Simulation summary

compound	space group	method	result
FeCaOS	Cmc21, #36	MACE-MPA-0 (machine-learned potential)	shear modulus (Hill average) 22.46 GPa; Young's modulus (Hill average) 58.96 GPa; highest zone-centre vibration of the computed cell 478.5 cm⁻¹; Poisson's ratio (Hill average) 0.312; longitudinal speed of sound in a polycrystal 5.082 km/s; transverse speed of sound in a polycrystal 2.654 km/s
TiZrSi2Se2	P4mm, #99	PBEsol	shear modulus (Hill average) 83.95 GPa; Young's modulus (Hill average) 204.3 GPa; elastic constant C11 239.9 GPa; elastic constant C12 78.34 GPa; elastic constant C13 79.20 GPa; elastic constant C33 152.9 GPa
C6H8Br4Hg2N2	P-1, #2	rVV10	shear modulus (Hill average) 4.87 GPa; Young's modulus (Hill average) 13.05 GPa; Poisson's ratio (Hill average) 0.341
Na2BeGeAs2	P3m1	PBEsol	shear modulus (Hill average) 21.78 GPa; Young's modulus (Hill average) 55.51 GPa; elastic constant C11 120.6 GPa; elastic constant C12 29.96 GPa; elastic constant C13 12.24 GPa